DFT results

Task: estimate the r2SCAN+rVV10 result for Na7InCl8 (space group P4/mmm).
Answer: K0 28 GPa

Task: estimate the r2SCAN result for a (01-15)-oriented rhombohedral La2Ni2Se surface (space group R-3m, No. 166).
Answer: surface formation energy 0.80 J m-2

Task: estimate the r2SCAN result for a (100)-oriented orthorhombic FLaO surface (space group Pnma, No. 62).
Answer: surface formation energy 0.78 J m-2

Q: What does r2SCANh give for K12Ti12PoS29 (space group P1)?
A: The atomic volume is 24.6 Å³ per atom.

Task: estimate the r2SCAN+rVV10 result for tetragonal Co2CuIn7 (space group I4/mmm, No. 139).
Answer: mass density 8.30 g/cc, energy above the convex hull of competing phases 34 meV per atom, cohesion energy 3.26 eV per atom and D(EF) 0.32 per eV per atom

Q: What does r2SCAN+rVV10 give for tetragonal Na2P4Si2Zn (space group P-4m2, No. 115)?
A: The total magnetic moment per atom is 0.00 μ_B/atom.

Q: What does r2SCAN give for monoclinic F7LuSn (space group P2_1/c, No. 14)?
A: The total magnetic moment per atom is 0.00 μ_B/atom.

Task: estimate the r2SCAN result for tetragonal HfPt4 (space group P4/m, No. 83).
Answer: ΔEf -0.91 eV per atom

Q: What does r2SCAN give for orthorhombic CuKS2SeZr (space group Cmcm, No. 63)?
A: The atomic volume is 23.0 Å³ per atom.

Q: What does r2SCAN give for the Ag interstitial in monoclinic Mg2Se4Sn (space group P2/m, No. 10) (remark: in a cell of 49 atoms, may include the filling of a band)?
A: The Ag binding energy (one added atom) is 0.05 eV.

Q: What does a learned potential, on a structure that the potential relaxed and DFT didn't give for tetragonal Hf4Os5Si (space group P4/mmm, No. 123)?
A: The V_MLIP (MLIP-relaxed geometry, not DFT-relaxed) is 16.16 Å³ per atom, the formation energy from a machine-learning potential on its own relaxed structure without DFT relaxation is -0.588 eV per atom and the ML-potential decomposition energy (negative if stable, structure relaxed by the potential and not by DFT) is 105 meV per atom.

Task: estimate the RPBE result for a (100)-oriented cubic Ba2O6ReY surface (space group Fm-3m, No. 225).
Answer: H adsorption energy (RPBE) -0.29 eV